DFT results

Calculations on sodium tetrathiostannate (P-421c) ([110] axis strained uniaxially by +1%) with PBE yield a mean electron effective mass of 0.32 m_e. Calculations on LiMn2N2F2 (Cm) ((001)-plane biaxial strain: +0.5%) with PBE (remark: not the ground state; doubtful: the gap is so narrow that the bands may be inverted) yield a mean electron effective mass of 3.36 m_e. With PBEsol, we obtain for a nanosheet of cadmium chloride a mean electron effective mass of 0.45 m_e. Calculations on silver bismuth tetraiodide (Imma) ([100], [001] shear strain component = +4.5%) with r2SCAN (remark: doubtful) yield a mean electron effective mass of 0.40 m_e. Calculations on BaAl2HfO6 (P4/mmm) with r2SCAN yield a mean electron effective mass of 0.58 m_e. Calculations on K2ReCl3Br3 (R3m) with PBEsol (remark: doubtful) yield a mean electron effective mass of 1.50 m_e. Calculations on Pb2HfTiO6 (P4/mmm) with vdW-DF2 (remark: doubtful) yield a mean electron effective mass of 0.79 m_e. Calculations on elpasolite dipotassium sodium hexafluoroaluminate with r2SCAN yield a mean electron effective mass of 0.54 m_e. With LDA, we obtain for Ba2HfZrO6 (Fm-3m) ((001)-plane biaxial strain: +1%) a mean electron effective mass of 0.46 m_e. Calculations on Mg2Zn3O5 (Imm2) ((001)-plane biaxial strain: -1.5%) with PBEsol yield a mean electron effective mass of 0.24 m_e. With PBEsol, we obtain for WO3 (Pm-3m) (remark: doubtful) a mean electron effective mass of 0.23 m_e. When WO3 (P21/c) is measured, the electron mass is 0.9 m_e (298 K, approximate value). With PBE, we obtain for a nanosheet of gallium(II) sulfide a mean electron effective mass of 0.55 m_e.